First-principles data

Task: estimate the PBEsol result for the Ru adatom on hcp Ru(10-10) (in a larger cell of 165 sites, ideal cut, lowest-energy termination) (remark: the same calculation in r2SCAN missed its lab check).
Answer: migration barrier (along [010]) 0.55 eV and migration barrier (across [010]) 1.27 eV

Task: estimate the rev-vdW-DF2//r2SCAN+rVV10 result for the etch step *InF + *O + HF(g) + H2O(g) → *InF-F + *O-H + H2O(g) (HF splitting its H-F bond over InF and O, with H2O as the proton's relay) on fluorinated (111)-oriented bixbyite In2O3 surface with 3.4 × 10¹⁴ bridging F atoms/cm² (at a site with one In that starts bonded to O at 2.15, O at 2.16, O at 2.20, O at 2.25, O at 2.27 and F at 2.28 Å, 1.78 nm² cell) (remark: not checked against measurements).
Answer: co-adsorption energy of both molecules before reaction (negative if bound) -1.98 eV

Q: What does HSE06 give for nickel in an interstitial position in zirconium dioxide (P4_2/nmc, No. 137) (atoms exchanged with reservoirs of the pure elements) (remark: a lower state may be missing; a hybrid suits this metal reservoir poorly; not checked against measurements)?
A: The formation energy with Fermi level at valence band top (charge 0) is 4.08 eV.

Q: What does transition-state theory on PBE0-D3(BJ) give for the gas-phase reaction Ta(NEtMe)5 + NH3 → Ta(NH2)(NEtMe)4 + HNEtMe (remark: not checked against measurements; the barrier from the reactants' complex may be much higher)?
A: The log10 of the rate per molecule in s⁻¹ under 100 Pa of the co-reactant (200 °C) is -1.2, the log10 of the rate per molecule in s⁻¹ under 100 Pa of the co-reactant (300 °C) is -0.7 and the log10 of the rate per molecule in s⁻¹ under 100 Pa of the co-reactant (400 °C) is -0.3.

Task: estimate the r2SCAN+rVV10 result for the reaction O-H* + SiMe2(NMe2)2 → O-SiMe2(NMe2)* + HNMe2 (first ligand exchange) on monoclinic HfO2(-111) with hydroxyl coverages of 2.3 OH/nm² (terminal) and 2.3 OH/nm² (bridging) (cell cross-section 1.31 nm² parallel to the surface) (remark: not checked against measurements; other bonds change too).
Answer: reaction energy (from the separated reactants to the separated products) -1.28 eV, reaction energy (from the separated reactants to the adsorbed products, before desorption) -1.66 eV and desorption energy of the gaseous product 0.39 eV

Q: What does rev-vdW-DF2 give for the surface reaction H2O_ads → OH_ads + H_ads on single-crystal Rh(211) (remark: not checked against measurements)?
A: The reaction energy (each species adsorbed separately) is -0.49 eV.

Q: What does HSE06 on r2SCAN geometries give for a Zn atom (bonded to 4 O at 1.91 to 2.09 Å) in amorphous In-Ga-Zn oxide (In:Ga:Zn = 5:1:6) (defect-free, quenched sample 4) (remark: such values missed their lab check; a learned potential made the glass)?
A: The quadrupole coupling C_Q of ⁶⁷Zn is 22.0 MHz.

Task: estimate the PBE0-D3(BJ) result for the gas-phase reaction Si(NMe2)3(OEt) → SiH(NMe2)3 + MeCHO.
Answer: magnitude of the transition state's imaginary frequency 410 cm-1, C-H distance in the transition state (breaking bond) 1.399 Å, Si-O distance in the transition state (breaking bond) 2.267 Å and Si-H distance in the transition state (forming bond) 1.625 Å

Task: estimate the r2SCAN+rVV10//rev-vdW-DF2 result for the SiC adsorbate on the Al/Sc-terminated Al3Sc(111) facet (remark: the same calculation in rev-vdW-DF2 missed its lab check).
Answer: formation energy (against CH4(g), SiH4(g) and H2(g)) 2.07 eV

Q: What does harmonic transition-state theory on optB88-vdW//rev-vdW-DF2 give for the dissociation of adsorbed Cp into adsorbed cyclo[CCHCHCHCH] and an adsorbed H atom on Mo(321) (remark: the same calculation in rev-vdW-DF2 missed its lab check on barriers)?
A: The log10 of the forward rate constant in s⁻¹ (200 °C) is 6.7, the log10 of the forward rate constant in s⁻¹ (300 °C) is 7.7, the log10 of the forward rate constant in s⁻¹ (400 °C) is 8.5 and the log10 of the backward rate constant in s⁻¹ (300 °C, per site at unit coverages) is 4.7.

Task: estimate the r2SCAN result for a Si dangling bond (backed by three N) with added S near the interface of SiO2 on Si3N4 (2.0 Å deep in a-Si3N4, measured from interface 1) (remark: one site in one model; the site was built around H, so may be tight; a lower structure may be missing; the passivant also bonds to other atoms; not checked against measurements).
Answer: binding energy (positive if bound) relative to a free S atom (charge +1 before and after) 3.65 eV and binding energy (positive if bound) relative to a free S atom (Fermi level at the VBM of amorphous Si3N4) 3.65 eV

Q: What does RPBE//r2SCAN+rVV10 give for the removal of one surface atom as SnF4(g) on surface formed by adsorbing 1.6 HF per nm² on fluorinated rutile SnO2(110) with terminal and bridging F coverages of 4.7 and 4.7 nm⁻², respectively (simulation cell with a 1.29 nm² cross-section parallel to the surface) (remark: not checked against measurements; an upper bound; sensitive to the slab's thickness)?
A: The removal energy (at the easiest site found, with any ligands taken from the surface) is 1.49 eV.

Task: estimate the RPBE//r2SCAN+rVV10 result for the etch reaction LaF3(s) + Hdmae(g) → LaF2(dmae)(g) + HF(g) (dmae = 2-dimethylaminoethoxide) of bulk LaF3 (P-3c1) (remark: only r2SCAN+rVV10 has a lab check's verdict).
Answer: overall reaction energy per atom removed 2.75 eV

Q: What does PBE0-D3(BJ)//ωB97X-D3(BJ) give for the gas-phase dissociative electron attachment e⁻ + Sn(nBu)Cl2 → SnCl2 + nBu⁻ (remark: not checked against measurements)?
A: The thermochemical threshold energy at 0 K is 1.08 eV.

Q: What does PBEsol give for the band of the antisymmetric deformation of CH3 bonded to C (2 modes per cell) at the reacting site after the step O-H* + Si(nPr)(OMe)3 → O-Si(nPr)(OMe)2* + MeOH on amorphous SiO2 surface with 4.1 OH groups per nm² (cell covering 1.5 square nanometres) (remark: not checked against measurements; one small patch, and a learned potential made the glass; the product may have lower forms; rough, from few k-points)?
A: The infrared intensity (per cell, summed over both in-plane directions) is 17 km/mol.

Q: What does r2SCAN+rVV10//rev-vdW-DF2 give for the reaction CNH2* → CNH* + H* on Al/Rh-terminated RhAl(110) (remark: the same calculation in rev-vdW-DF2 missed its lab check; a much lower path may exist)?
A: The activation barrier from the adsorbed reactant is 1.42 eV.

Q: What does rev-vdW-DF2 give for the CHCC adsorbate on the Co/Si-terminated CoSi2(110) facet?
A: The shortest bond from adsorbate C to surface Si is 1.89 Å, the shortest bond from adsorbate C to surface Co is 1.97 Å, the longest C-C bond length within the adsorbate is 1.37 Å and the C-H bond length within the adsorbate is 1.10 Å.

Task: estimate the RPBE//rev-vdW-DF2 result for TiP-type HfP (P63/mmc) (remark: not checked against measurements).
Answer: harmonic enthalpy of formation at 298 K (from solid Hf and black phosphorus) -1.281 eV/atom

Task: estimate the PBEsol + Landauer transport result for the Rh/TiN/Rh trilayer of fcc Rh(111) and N-terminated rock-salt TiN(111), 7 atomic planes thick (films in order from the bottom, supercell of 9/7/9 surface cells, strained ≤ 1.2% to match, close-packed rows of each film at 19° then 19° to those of the film below, lower and upper leads as twin variants) (remark: the same calculation in r2SCAN missed its lab check on sharp joins of pure metals; an idealized interface).
Answer: specific resistance 2.02 fΩ m², mean electron reflection probability 81.5 % and Landauer conductance per area 0.4031 ×10¹⁵ S/m²

Q: What does PBE0-D3(BJ)//ωB97X-D3(BJ) give for the gas-phase dissociative electron attachment e⁻ + PdH → Pd + H⁻ (remark: not checked against measurements)?
A: The thermochemical threshold energy at 0 K is 1.72 eV.

Task: estimate the ωB97X-D3(BJ) result for the protonolysis channel of the gas-phase Rh(CH2CHCH2)3 + CH3CH(CH3)OH reaction leading to Rh(CH3CH(CH3)O)(CH2CHCH2)2 + CH3CHCH2.
Answer: reaction entropy at 298 K and 1 bar 9.1 J/(mol K) and zero-point contribution to the reaction enthalpy -5.4 kJ/mol

Task: estimate the PBEsol on HSE06 geometries result for a nickel substitutional on gallium in beta-gallium(III) oxide (charge -1, spin 1, on the Ga site with 6 O at a mean 2.00 Å, about Cs symmetry, nucleus: O with 3 Ga at 1.84 to 2.03 Å and 1 Ni at 2.06 Å, 2.06 Å from the atom with the most spin).
Answer: isotropic ¹⁷O hyperfine coupling a -21.1 MHz, axial ¹⁷O hyperfine coupling b (A∥ = a + 2b) -5.94 MHz, quadrupole coupling eQVzz/h of ¹⁷O -2.83 MHz and net spin on the atom (in its Voronoi cell) 0.063 electrons

Q: What does rev-vdW-DF2 give for the reaction Ni(CH3N(CH3)CHCH(CH3)O)(dmap)* → Ni(dmap)* + CH3N(CH3)CHCH(CH3)O* on Si-terminated NiSi2(111) (dmap: 1-dimethylamino-2-propoxide) (remark: an earlier saddle may be higher)?
A: The Ni-O distance in the transition state (breaking bond) is 2.59 Å, the magnitude of the transition state's imaginary frequency (rigid slab) is 39 cm-1, the net Bader charge on the adsorbate in the transition state is -1.93 e and the zero-point correction to the forward barrier is -0.05 eV.

Task: estimate the RPBE on r2SCAN+rVV10 geometries result for one Hf atom on free-standing monolayer 1H-MoS2 with a vacancy of one Mo and all its six S neighbours (remark: the same calculation in r2SCAN+rVV10 missed its lab check; the empty opening is metastable).
Answer: binding energy (at its deepest site, against the free atom, positive if bound) 8.36 eV and energy relative to an adatom on the pristine sheet (at its deepest site) -6.42 eV

Task: estimate the r2SCAN-D4/SMD//B3LYP-D4 result for the Si-O bond-breaking step in the acid hydrolysis of borosilicate glass by aqueous H3O⁺ (cluster model Si(OH)3-OB(OH)2) (associative attack at 1 molar etchant, with 3 more water molecules included explicitly) (remark: this method missed its lab check; the change with temperature is unreliable; probably too high, as the hydronium must stay beside the bond).
Answer: log10 of the Eyring rate per bond in s⁻¹ (80 °C, 1 mol/L of etchant) -0.1 and log10 of the Eyring rate per bond in s⁻¹ (160 °C, 1 mol/L of etchant) 0.4

Q: What does PBEsol on HSE06 geometries give for the complex formed by oxygen in an interstitial position and a substitutional nitrogen impurity in silicon (charge 0, spin 1/2, about C1 symmetry, nucleus: Si with 4 Si at 2.35 to 2.36 Å, 3.74 Å from the atom with the most spin)?
A: The net spin on the atom (in its Voronoi cell) is 0.036 electrons.

Q: What does r2SCAN give for a Si dangling bond (backed by three Si, a model of the Pb1 centre) near the interface of (001) silicon with a Si4O5N2 overlayer (1.0 Å into the Si from interface 2, total charge 0, reaction: Si• + H2O → Si-OH + H) (remark: one path at one site in one model; the bonds that change differ from those named; the released atom ends up bonded, not free; not checked against measurements)?
A: The energy of the transition state relative to the neutral dangling bond alone and H2O in the gas is 1.07 eV and the energy of the final state relative to the neutral dangling bond alone and H2O in the gas is 0.54 eV.

Task: estimate the PBEsol + Landauer transport result for W at the Σ11 (113)[1-10] symmetric tilt grain boundary in fcc Cu (substituting for Cu, 3.14 solute atoms per nm²) (remark: the same calculation in r2SCAN missed its lab check on pure metals' clean boundaries; may not be converged).
Answer: specific resistance added to the clean boundary's 0.992 fΩ m², specific resistance 1.06 fΩ m², mean electron reflection probability 54.5 % and Landauer conductance per area 0.5161 ×10¹⁵ S/m²

Q: What does DD-RSH-CAM give for a chromium substitutional on niobium in B-niobium(V) oxide?
A: The distance from the Cr atom to its nearest neighbour, O (charge -2) is 1.92 Å, the displacement of the Cr atom from the lattice site (charge -2) is 0.19 Å, the distance from the Cr atom to its nearest neighbour, O (charge -3) is 1.97 Å and the displacement of the Cr atom from the lattice site (charge -3) is 0.15 Å.

Task: estimate the PBE0-D3(BJ)/SMD//B3LYP-D4 result for hydrolysis of the Si–N bond in the SiBN cluster model Si(OH)3-NHBH2 by H2O in aqueous solution (3 additional explicit water molecules, pure water, associative mechanism) (remark: this method missed its lab check; ωB97M-V's Si-N barriers are far below those from measured etch rates).
Answer: Gibbs energy barrier at 25 °C (largest rise from the reactants or any minimum reached first) 104.0 kJ/mol and log10 of the Eyring rate per bond in s⁻¹ (25 °C, in pure water) -5.4

Q: What does harmonic transition-state theory on RPBE//rev-vdW-DF2 give for the reaction Hacac* → acac* + H* on Co/Si-terminated CoSi(100) (Hacac: acetylacetone (enol), acac: acetylacetonate)?
A: The log10 of the forward rate constant in s⁻¹ (200 °C) is 8.2, the log10 of the forward rate constant in s⁻¹ (300 °C) is 9.1, the log10 of the forward rate constant in s⁻¹ (400 °C) is 9.8, the log10 of the backward rate constant in s⁻¹ (300 °C, per site at unit coverages) is 6.3 and the log10 of the reaction probability per collision from the gas (300 °C) is -9.7.

Q: What does scalar-relativistic r2SCAN give for the potassium–copper neutral-atom pair in isolation (lowest-lying state found, taken as positive with the positive pole at Cu)?
A: The dipole moment (0.2 Å apart) is 0.86 D, the dipole moment (0.25 Å apart) is -4.47 D, the dipole moment (0.3 Å apart) is -4.65 D, the dipole moment (0.35 Å apart) is -4.88 D, the dipole moment (0.4 Å apart) is -2.29 D and the dipole moment (0.45 Å apart) is -3.23 D.